Computed values

Task: estimate the r2SCAN meta-GGA result for Ca2Hf7O16 [R-3].
Answer: mean linear thermal expansion coefficient at room temperature within the full quasi-harmonic approximation (r2SCAN) 7.6 ×10⁻⁶ K⁻¹ and proportion of the positive part of the thermal expansion coefficient α at room temperature cancelled by phonons with Grüneisen parameter γ < 0, from the r2SCAN functional 0.00 %

Task: estimate the r2SCAN meta-GGA result for YCo2Si2 [I4/mmm].
Answer: mean linear thermal expansion coefficient at room temperature within the full quasi-harmonic approximation (r2SCAN) 8.7 ×10⁻⁶ K⁻¹, proportion of the positive part of the thermal expansion coefficient α at room temperature cancelled by phonons with Grüneisen parameter γ < 0, from the r2SCAN functional 0.00 %, minimum eigenvalue of the thermal expansion tensor at room temperature calculated with r2SCAN 4.9 ×10⁻⁶ K⁻¹ and r2SCAN linear thermal expansion coefficient (LTEC) along the direction of maximum expansion at room temperature 10.1 ×10⁻⁶ K⁻¹

Task: estimate the r2SCAN meta-GGA result for rock-salt BaO [Fm-3m].
Answer: mean linear thermal expansion coefficient at room temperature within the full quasi-harmonic approximation (r2SCAN) 16.7 ×10⁻⁶ K⁻¹ and proportion of the positive part of the thermal expansion coefficient α at room temperature cancelled by phonons with Grüneisen parameter γ < 0, from the r2SCAN functional 0.00 %
As measured, it has a linear thermal expansion coefficient of 17.8 10⁻⁶/K (B1, 293 to 1148 K).

Task: estimate the r2SCAN meta-GGA result for Sc2MoSi2 [P4/mbm].
Answer: mean linear thermal expansion coefficient at room temperature within the full quasi-harmonic approximation (r2SCAN) 8.6 ×10⁻⁶ K⁻¹, proportion of the positive part of the thermal expansion coefficient α at room temperature cancelled by phonons with Grüneisen parameter γ < 0, from the r2SCAN functional 0.00 %, minimum eigenvalue of the thermal expansion tensor at room temperature calculated with r2SCAN 7.2 ×10⁻⁶ K⁻¹ and r2SCAN linear thermal expansion coefficient (LTEC) along the direction of maximum expansion at room temperature 10.5 ×10⁻⁶ K⁻¹

Q: What does r2SCAN meta-GGA give for TiGeO4 [P2/c]?
A: The mean linear thermal expansion coefficient at room temperature within the full quasi-harmonic approximation (r2SCAN) is 6.3 ×10⁻⁶ K⁻¹ and the proportion of the positive part of the thermal expansion coefficient α at room temperature cancelled by phonons with Grüneisen parameter γ < 0, from the r2SCAN functional is 0.00 %.

Task: estimate the r2SCAN meta-GGA result for α-Co2Si.
Answer: mean linear thermal expansion coefficient at room temperature within the full quasi-harmonic approximation (r2SCAN) 11.0 ×10⁻⁶ K⁻¹ and proportion of the positive part of the thermal expansion coefficient α at room temperature cancelled by phonons with Grüneisen parameter γ < 0, from the r2SCAN functional 0.00 %
As measured, it has a linear thermal expansion coefficient of 9.4 10⁻⁶/K.

Task: estimate the r2SCAN meta-GGA result for TaNb2AuC2S [R3m].
Answer: mean linear thermal expansion coefficient at room temperature within the full quasi-harmonic approximation (r2SCAN) 8.2 ×10⁻⁶ K⁻¹, proportion of the positive part of the thermal expansion coefficient α at room temperature cancelled by phonons with Grüneisen parameter γ < 0, from the r2SCAN functional 0.00 %, minimum eigenvalue of the thermal expansion tensor at room temperature calculated with r2SCAN 5.9 ×10⁻⁶ K⁻¹ and r2SCAN linear thermal expansion coefficient (LTEC) along the direction of maximum expansion at room temperature 8.7 ×10⁻⁶ K⁻¹

Task: estimate the r2SCAN+D4 result for Ga2SiS2 [P-3m1].
Answer: mean linear thermal expansion coefficient at room temperature within the full quasi-harmonic approximation (r2SCAN) 8.5 ×10⁻⁶ K⁻¹, proportion of the positive part of the thermal expansion coefficient α at room temperature cancelled by phonons with Grüneisen parameter γ < 0, from the r2SCAN functional 5 %, minimum eigenvalue of the thermal expansion tensor at room temperature calculated with r2SCAN 6.4 ×10⁻⁶ K⁻¹ and r2SCAN linear thermal expansion coefficient (LTEC) along the direction of maximum expansion at room temperature 11.0 ×10⁻⁶ K⁻¹